Within r²SCAN, BeIr (P-6m2, No. 187) is found to have a net magnetic moment μ of 0.00 Bohr magnetons per atom. W2VSe2S2 (P-1, No. 2) was studied in HSE06, on the structure from r2SCAN+rVV10, where its high-frequency dielectric constant equals 13.75. CsSi2 (P-3m1, No. 164) was studied in optB86b-vdW, where its net magnetic moment μ equals 0.00 Bohr magnetons per atom. Within PBEsol, Pd2Rh2Sr3Ba2Ge4H5F (Imm2, No. 44) is found to have a compression modulus of 57 GPa.